[PBE0-D3(BJ)//ωB97X-D3(BJ)] electron-impact ion-pair formation from gas-phase IrBr2 giving IrBr⁺ and Br⁻ (remark: not checked against measurements): reaction threshold energy from thermochemistry at 0 K = 9.03 eV
[r2SCAN-D4//ωB97X-D3(BJ)] gas-phase dissociative ionization e⁻ + TeHPh → TePh⁺ + H + 2 e⁻ (remark: not checked against measurements): reaction threshold energy from thermochemistry at 0 K = 10.36 eV
[r2SCAN-D4//ωB97X-D3(BJ)] gas-phase dissociative electron attachment e⁻ + HfH(NMe2) → Hf(NMe2) + H⁻ (remark: not checked against measurements; the spin-orbit correction may lower a closed shell slightly too much): reaction threshold energy from thermochemistry at 0 K = 2.29 eV
[PBE0-D3(BJ)//ωB97X-D3(BJ)] the gas-phase ion-pair formation e⁻ + SiHBrI → SiBrI⁺ + H⁻ + e⁻ (remark: not checked against measurements): reaction threshold energy from thermochemistry at 0 K = 10.35 eV
[PBE0-D3(BJ)//ωB97X-D3(BJ)] gas-phase dissociative ionization e⁻ + Hacac → CH3C(O)CHC(CH2)OH⁺ (rearranged) + H + 2 e⁻, parent molecule: acetylacetone (enol): reaction threshold energy from thermochemistry at 0 K = 12.18 eV
[B2GP-PLYP-D3(BJ)//ωB97X-D3(BJ)] reaction TaClBr2(g) + e⁻ → TaBr2⁺(g) + Cl(g) + 2e⁻ (remark: not checked against measurements; a ground state's spin is unsure): reaction threshold energy from thermochemistry at 0 K = 12.27 eV
[PBE0-D3(BJ)//ωB97X-D3(BJ)] the gas-phase dissociative ionization e⁻ + Ga(NCO) → Ga⁺ + NCO + 2 e⁻ (remark: not checked against measurements): reaction threshold energy from thermochemistry at 0 K = 10.63 eV
[PBE0-D3(BJ)//ωB97X-D3(BJ)] gas-phase ion-pair formation e⁻ + Mo(iPrCp)2H2 → Mo(iPrCp)2H⁺ (rearranged) + H⁻ + e⁻ (remark: not checked against measurements; a ground state's spin is unsure): reaction threshold energy from thermochemistry at 0 K = 7.89 eV